Task: estimate the r²SCAN result for In1 Mo16 Ni31 (Fmm2) (spin-unpolarized).
Answer: volume 12.2 Å³/atom

Task: estimate the r²SCAN result for Si3 Ta4 W1 (I4/mcm).
Answer: formation energy -0.56 eV/atom

Q: What does r²SCAN give for Fe2 Li1 P2 (I4/mmm)?
A: The largest atomic moment is 0.88 μB, the magnetisation is 0.32 T, the size of the spin polarisation at Fermi level is 7 % and the lead of parallel spins over the best other order is 4 meV per magnetic atom.

Q: What does r²SCAN give for Ba2 Cu1 Si1 (Amm2)?
A: The density is 4.90 g/cm³, the energy above competing phases is 47 meV/atom, the cohesive energy is 3.45 eV/atom and the states at Fermi level is 0.65 per eV per atom.

Q: What does r²SCAN give for Hf3 Sc1 Si4 (Pm)?
A: The mean surface energy of the equilibrium shape is 1.68 J/m², the flatness of the equilibrium shape is 1.07, the elongation of the equilibrium shape is 1.11, the sphericity of the equilibrium shape is 0.90 and the formation energy of a 5 nm particle is -0.614 eV per atom.

Task: estimate the HSE06 result for bixbyite indium oxide (Ia-3).
Answer: magnetic moment 0.00 μB/atom

Q: What does r²SCAN give for a (110)-oriented Ba1 Ge1 Pd1 surface (P2_13) (remark: on (110), next to Ba and Pd)?
A: The energy of H2's fragments side by side in r2SCAN is -0.60 eV.

Task: estimate the r²SCAN result for the (20-21) surface of Zr2TcAl3 (P63/mmc).
Answer: surface energy 1.96 J/m2

Q: What does r²SCAN give for MgAl2C2 (P3m1)?
A: The magnetic moment is 0.00 μB/atom.

Q: What does PBEsol give for the (221) facet of CeB4 (cerium tetraboride) (P4/mbm)?
A: The work function is 3.65 eV.

Task: estimate the r2SCANh result for C15 Ge1 O48 Ti8 (P1).
Answer: calculated band gap 3.39 eV

Task: estimate the r²SCAN result for Ca17 O27 Sr9 Zn1 (R3m).
Answer: volume 14.7 Å³/atom